- AlGaB2P4 [P-42m]: PBE0@PBE calculated band gap 2.06 eV